{"compound": "monoclinic HfO2", "system": "Si_Hf-N_i associate, defect charge -1, O site with CN = 4, host d(O–Hf) = 2.14–2.25 Å", "method": "r2SCAN", "Bader charge of Hf (one atom 3.0 Å from the defect's centre) [e]": 2.62, "Bader charge of Hf (one atom 3.1 Å from the defect's centre) [e]": 2.63, "Bader charge of Hf (mean over 2 atoms 3.6 Å from the defect's centre) [e]": 2.64, "Bader charge of O (one atom 3.6 Å from the defect's centre) [e]": -1.37, "Bader charge of O (mean over 2 atoms 3.7 Å from the defect's centre) [e]": -1.29, "Bader charge of Hf (one atom 3.7 Å from the defect's centre) [e]": 2.63}
{"compound": "amorphous SiO2 with 4.1 Si-CH3 per nm²", "system": "Hf atom (bonded to 4 F, and to 2 O of the surface) of intact adsorbed HfF4, coverage 0.69 per nm²", "method": "r2SCAN on r2SCAN+rVV10 geometries", "remark": "one small patch, and a learned potential made the glass", "Bader charge of Hf (ground state) [e]": 2.72, "Bader charge of Hf (with the core hole, counting its charge) [e]": 2.98, "adsorbate's gain of Bader electrons with the core hole (which overstates the charge transfer)": 0.17}